Calculated properties

SnO$_{2}$ (P42/mnm) doped on the Sn site at an atomic ratio Ce/(Ce + Sn) = 2.08% (5.7×10²⁰ cm⁻³), periodic dopants in charge state q = 0, undoped lattice parameters from r2SCAN, w/o SOC | LAK on r2SCAN geometries (remark: not checked against measurements) | mean energy of the second-lowest Ce f level in the conduction band (above the valence band edge) 3.01 eV | bottom of the second-lowest Ce f level in the conduction band (above the valence band edge) 2.76 eV | top of the second-lowest Ce f level in the conduction band (above the valence band edge) 3.47 eV | filling of the second-lowest Ce f level in the conduction band 0.0 % | share on Ce of the second-lowest Ce f level in the conduction band 91 %